Calculated properties

- Fe3Pt2Ni in P4/mmm: HISS DOS within ~0.2 eV of E_F 0.284 states/eV per atom, spin polarization ratio near the Fermi energy -28.41 %, maximum local spin moment 3.420 Bohr magnetons
- TaNiB in Cmcm: CHGNet 0.3.0 (machine-learned potential) atomic volume 11.2 Å^3/atom
- Sb2STe2 in Pm, 2D form, 1 layer: rVV10 orientationally averaged effective hole mass (harmonic average) 0.513 mₑ
- Ba3Ga2 in C2/c: HSE06 calculated bandgap energy 0.00 eV